First-principles data

Calculations on SrPtGa [P-6m2] with MGGAC yield a density of states within about 0.2 eV of the Fermi level of 0.594 states/eV per atom and a mean Fermi velocity of 6.137 10⁵ m/s.
With HSE12, we obtain for ZnAg4Pd5 [P4/mmm, No. 123] a density of states within about 0.2 eV of the Fermi level of 0.231 states/eV per atom.
With DFT (PBEsol), we obtain for Cu5Mg(110) surface [C2/m, No. 12] (film thickness 10.0 Å) a density of states within about 0.2 eV of the Fermi level of 0.348 states/eV per atom.
Calculations on iridium diboride(001) surface [Pmmn, No. 59] (film thickness 8.0 Å) with r2SCAN meta-GGA yield a density of states within about 0.2 eV of the Fermi level of 0.366 states/eV per atom.
With HSE06 hybrid DFT, we obtain for the (100) surface of CaNi2SiAs [I4mm] (6.0 Å film) a density of states within about 0.2 eV of the Fermi level of 0.341 states/eV per atom.
Calculations on Fe2EuP2 [I4/mmm, No. 139] with r2SCAN meta-GGA (remark: doubtful: it relaxed to a cell whose proportions differ from the given one's by over 8%) yield a density of states within about 0.2 eV of the Fermi level of 0.603 states/eV per atom, a spin polarisation near the Fermi level of 16.02 % and a largest spin moment on one atom of 6.802 μB.
Calculations on IrRuLa4(100) surface [Cmmm, No. 65] (film thickness 9.4 Å) with HISS+SOC yield a density of states within about 0.2 eV of the Fermi level of 0.520 states/eV per atom.
With DFT (PBEsol), we obtain for the (110) surface of TiIrCoAl [P4mm] (4.3 Å film) a density of states within about 0.2 eV of the Fermi level of 0.748 states/eV per atom.
Calculations on the (100) surface of CoAgAl2 [I-4m2] (7.3 Å film) with DFT-LDA yield a density of states within about 0.2 eV of the Fermi level of 0.617 states/eV per atom.
Calculations on Co2Pt3Ni4 [C2/m] with r2SCAN+rVV10 yield a density of states within about 0.2 eV of the Fermi level of 0.828 states/eV per atom, a spin polarisation near the Fermi level of -68.93 % and a largest spin moment on one atom of 2.123 μB.
Calculations on Bi2In2CuAg(110) surface [F222, No. 22] (film thickness 7.2 Å) with HSEsol (remark: doubtful) yield a density of states within about 0.2 eV of the Fermi level of 0.353 states/eV per atom.
Calculations on RuLa2Si(11-20) surface [R3m, No. 160] (film thickness 4.2 Å) with optB88-vdW yield a density of states within about 0.2 eV of the Fermi level of 1.343 states/eV per atom.
Calculations on ordered InP0.5Sb0.5(10-10) surface [P-3m1, No. 164] (film thickness 6.9 Å) with r2SCAN meta-GGA (remark: doubtful) yield a density of states within about 0.2 eV of the Fermi level of 0.315 states/eV per atom.
With r2SCAN meta-GGA, we obtain for B2 ZnRh(110) surface (film thickness 18.9 Å) (remark: doubtful: the k-mesh, or the interpolation on it, may be too coarse) a density of states within about 0.2 eV of the Fermi level of 0.656 states/eV per atom.
Calculations on PdTi2N(11-20) surface [P63/mmc, No. 194] (film thickness 5.9 Å) with HSE06 hybrid DFT yield a density of states within about 0.2 eV of the Fermi level of 0.607 states/eV per atom.
Calculations on VZr2N2(110) surface [C2/m, No. 12] (film thickness 4.1 Å) with r2SCAN+SOC yield a density of states within about 0.2 eV of the Fermi level of 0.530 states/eV per atom.